First-principles data

compound  space group  system  functional  remark  energy of defect formation with the Fermi level at the gap centre [eV]
GaAlO3  #33  O vacancy defect, site 4a at 0.15 0.83 0.82, in the growth that favours it most  r²SCAN with HSE06 band edges  further charges may be stable  0.90